According to PBE+D3(BJ), In2Al2GaAs5 in C2 (remark: doubtful: it includes the strain energy of another functional's geometry) has an E_mix (ref. In₂Ga₃As₅ and In₂Al₃As₅, both C2) of 0.802 meV per atom.